When molecularly adsorbed cyclohexa-1,3-diene on ruthenium (10-11) (chd: 1,3-cyclohexadiene) is calculated with detailed balance with unit sticking on optB88-vdW//rev-vdW-DF2 (remark: the same calculation in rev-vdW-DF2 missed its lab check on binding energies; some starts fell apart, so it may be short-lived), the log10 of the desorption rate constant in s⁻¹ (200 °C) is -8.4, the log10 of the desorption rate constant in s⁻¹ (300 °C) is -3.7 and the log10 of the desorption rate constant in s⁻¹ (400 °C) is -0.4.

We ran r2SCAN+rVV10 on SiCl4 adsorbed on the Ir(111)(2×2)-O surface with O in fcc hollows at 1/4 ML (molecular adsorption, coverage 0.98 nm⁻²) (remark: not checked against measurements; at best metastable, as a reacted form is lower in r2SCAN+rVV10) and found that its adsorption energy (negative if bound) is -0.68 eV.

We ran rev-vdW-DF2 on Cp adsorbed on Al/Ni-terminated NiAl(110) precovered with 3.7 I per nm² (1.64 nm² cell) (remark: this method missed its lab check on clean surfaces; the clean surface's cell may differ in width) and found that its change in adsorption energy from the clean surface (positive if weaker) is -0.14 eV.

When lithium diffusion via vacancies in TaC (space group Fm-3m) (substitutional on the Ta site, paired with V_Ta) is calculated with RPBE on r2SCAN geometries (remark: not checked against measurements; the lowest pair isn't fully relaxed; may not be converged with the cell's size), the solute-vacancy binding energy (positive if they attract) is -0.22 eV.

When the gas-phase dissociative electron attachment e⁻ + SnHCl2 → SnCl2 + H⁻ is calculated with ωB97M-V//ωB97X-D3(BJ) (remark: not checked against measurements), the thermochemical threshold energy at 0 K is 0.28 eV.

When the gas-phase dissociative ionization e⁻ + HNMe2 → NMe2⁺ + H + 2 e⁻ (parent molecule: dimethylamine) is calculated with PBE0-D3(BJ)//ωB97X-D3(BJ) (remark: a ground state's spin is unsure; the ion is taken intact, though it has a lower isomer), the thermochemical threshold energy at 0 K is 12.46 eV.

We ran r2SCAN on interstitial H near the interface of nitrided SiO2 on 4H-SiC(11-20) (host a-SiO2, depth from interface 2: 1.5 Å, bonded neighbors: 1 N at q = +1, 1 Si at q = -1) (remark: one site in one model; one charge is only metastable; the defect moves or rebonds away from this site; its depth differs with its charge; the same calculation in HSE06 missed its lab check) and found that its transition level above valence band of 4H-SiC (+1/0) is 2.96 eV.

When an orthorhombic (Pca2_1) Hf0.5Zr0.5O2(111) ferroelectric capacitor with Ru(0001) electrodes at zero bias (6 cation planes thick, ordered alloy, hcp Ru strained to fit the film, abrupt single-domain model, polarization counted from cubic fluorite, with 1/4 O removed for each outermost cation at its top interface) is calculated with RPBE on r2SCAN+rVV10 geometries (remark: not checked against measurements; such voltages were far off in lab checks, mostly with the wrong sign), the built-in voltage (top electron barrier minus bottom, at zero displacement field) is -0.13 V.

When the 9 O atoms (those within 4 Å of the defect) at an O vacancy holding one H (charge +1; as H on metal; the missing O was bonded to 1 In and 2 Ga; nearest metals Ga at 1.8 Å, Ga at 1.8 Å, In at 2.2 Å, Zn at 3.4 Å and In at 3.4 Å) in reduced-density amorphous InGaZnO4 (ρ = 5.53 g cm⁻³) is calculated with r2SCAN (remark: not checked against measurements; a learned potential made the glass; without the cell's charged background, about 0.2 eV higher per unit of positive charge), the mean initial-state O 1s binding-energy shift (relative to the same atoms without the defect) is 0.23 eV.

When an O vacancy in amorphous Ga-Zn oxide (Ga:Zn = 1:1) (mean over samples, Fermi level at the conduction band minimum, against ½O2) is calculated with DD-PBE0 (remark: a learned potential made the glass; not checked against measurements), the lowest formation energy plus long-range migration barrier (charge +2) is 6.07 eV.

We ran PBE0-D3(BJ) on gaseous Cu(acac)(CO) (acac: acetylacetonato) and found that its Cu-O distance (centre to ligand) is 1.923 Å, its Cu-C distance (centre to ligand) is 1.765 Å, its intrinsic atomic orbital charge on the central Cu is 0.85 e and its Bader charge on the central Cu is 0.80 e.

When a freestanding nanowire (growth direction [100], diameter 1.01 nm) of Pt (space group Fm-3m) (21-atom repeat unit, axial transport at 300 K) is calculated with PBEsol + non-self-consistent spin-orbit coupling (remark: not checked against measurements), the ballistic conductance is 6.69 G₀, the ballistic conductance per cross-sectional area is 0.644 ×10¹⁵ S/m², the ratio to the bulk's ballistic conductance per area is 0.366 and the ratio to the bulk's conductivity (at the same constant relaxation time) is 0.174.